Simulation summary

Q: What does r²SCAN+D3(BJ) give for PNO2F6 (C2/m, No. 12) (biaxially strained by -2% in the (001) plane)?
A: The distance from fluorine to the furthest atom in its first coordination sphere is 1.620 Å and the perpendicular strain ε⊥ along the (001) normal is 1.552 %.

Q: What does PBEsol give for Na2VS2F (C2/m) (at 16 GPa)?
A: The distance from fluorine to the furthest atom in its first coordination sphere is 2.178 Å and the ΔV/V is -18.15 %.

Q: What does HSE06+D3 give for CFC-13 (CClF3) (Cmc2_1, No. 36) (at p = 1 GPa)?
A: The distance from fluorine to the furthest atom in its first coordination sphere is 1.333 Å and the ΔV/V is -10.41 %.

Q: What does r²SCAN+D3(BJ) give for C8H6F3NO (P-1) (at 3 GPa)?
A: The distance from fluorine to the furthest atom in its first coordination sphere is 1.355 Å and the ΔV/V is -13.95 %.

Task: estimate the r²SCAN+D3(BJ) result for tetrafluorobenzene (C6H2F4) (P2_1/c, No. 14) (at p = 8 GPa).
Answer: distance from fluorine to the furthest atom in its first coordination sphere 1.337 Å and ΔV/V -22.96 %

Q: What does rVV10 give for C18H10F3NO6S4 (P-1, No. 2) (at p = 2 GPa)?
A: The distance from fluorine to the furthest atom in its first coordination sphere is 1.368 Å and the ΔV/V is -9.340 %.

Q: What does r²SCAN+D3(BJ) give for SbO2IF8 (P2_1/c, No. 14) (at p = 8 GPa)?
A: The distance from fluorine to the furthest atom in its first coordination sphere is 1.867 Å.

Task: estimate the HSE06 result for TlAgRb2F6 (C2/m, No. 12) (uniaxially strained by +2% along [100]).
Answer: distance from fluorine to the furthest atom in its first coordination sphere 2.494 Å and ⟨ε⊥⟩ -0.737 %

Task: estimate the HSE06 result for Ga2F3 (C2/m) (at 4 GPa).
Answer: distance from fluorine to the furthest atom in its first coordination sphere 2.384 Å and ΔV/V -7.207 %

Q: What does HSE06+D3 give for F (Cmce) (at 6 GPa)?
A: The distance from fluorine to the furthest atom in its first coordination sphere is 1.386 Å and the ΔV/V is -28.73 %.

Task: estimate the r²SCAN+D3(BJ) result for KrF3 (P2_1/c, No. 14) (at p = 0.5 GPa).
Answer: distance from fluorine to the furthest atom in its first coordination sphere 1.900 Å and ΔV/V -3.132 %

Q: What does r²SCAN+D3(BJ) give for tribromofluoromethane (CBr3F) (Pnma, No. 62)?
A: The distance from fluorine to the furthest atom in its first coordination sphere is 1.337 Å.